Computed values

Mg2InSbN4 (space group #31) / DFT (r2SCAN) / average volume per atom: 14 Å³ per atom
La2Ni2Si2C (space group C2/m) / DFT (r2SCAN) / Wulff-shape surface energy Σγ_hkl A_hkl/ΣA_hkl: 1.11 J m⁻² / largest {hkl} Wulff area fraction: 28 % / flatness of the Wulff polyhedron: 1.42 / degree of elongation of the equilibrium particle shape: 1.05 / sphericity of the equilibrium crystal shape: 0.91 / formation energy of a 5 nm nanoparticle: -0.416 eV/atom
SbAsS3 (space group #14) / r2SCAN+rVV10 / shear modulus μ: 14 GPa / Young's modulus E: 35 GPa
InGaAsP (space group #25) / hybrid DFT (HSE06) / computed band gap E_g: 1.1 eV
LuScRu2 (space group Fm-3m) / DFT-PBEsol / shear modulus μ: 58 GPa / Young's modulus E: 154 GPa
LaNiAs (space group #194) / r2SCAN+rVV10 / ΔE_f: -1.2 eV/atom
1T-titanium diselenide (space group #164) / r2SCAN+rVV10 / sliding energy barrier: 3.14 meV Å⁻² / interlayer sliding barrier (at the harder gap if there are two): 3.14 meV Å⁻²
LiCoAs (space group #129) / r2SCAN+rVV10 / magnetic moment per atom: 0.0 Bohr magnetons per atom
Na2Pb3Br8 (space group #12) / r2SCAN+rVV10 / ΔE_f: -1.2 eV/atom
NbMo (space group Pm-3m) / DFT (r2SCAN) / shear modulus μ: 78 GPa / Young's modulus E: 209 GPa
ordered Hf0.5Zr0.5N (space group #166), (10-14) surface plane / r2SCAN+rVV10 / E_vac − E_F: 2.2 eV
Mg14HgCdO16 (space group #123), yttrium dopant on a magnesium site / the study of a defect (r2SCAN, against HSE06's band edges) / energy of formation of the defect with the Fermi energy at the gap centre, in the growth limit that favours it: 1.99 eV